DFT (r2SCAN) gives Si3GeC4 [P3m1] a density of 3.968 g/cm^3 and a mean nearest-neighbor separation of 1.896 angstrom.
DFT-PBEsol predicts that CdHgZn4Se6 [P3m1] has a density of 5.938 g/cm^3, a mean nearest-neighbor separation of 2.487 angstrom, a lattice parameter along the a axis of 4.082 angstrom, a unit-cell edge length c of 20.32 angstrom and an average distance from the Se site to the atoms in its nearest-neighbour shell of 2.503 angstrom.
DFT (r2SCAN) gives In<sub>2</sub>Cu<sub>2</sub>Pt<sub>2</sub>TiHf [I-4] a density of 11.86 g/cm^3, a mean nearest-neighbor separation of 2.689 angstrom, a lattice parameter along the a axis of 6.515 angstrom, a unit-cell edge length c of 12.85 angstrom and a mean distance d<sub>avg</sub> of the 11 nearest atoms from the Pt site of 2.862 angstrom.
DFT (r2SCAN) gives CrW<sub>2</sub>TiN<sub>4</sub> [P3m1] (P3m1 order with 14% unlike pairs) a density of 11.30 g/cm^3, a mean nearest-neighbor separation of 2.122 angstrom, a lattice parameter along the a axis of 2.838 angstrom and a unit-cell edge length c of 22.06 angstrom.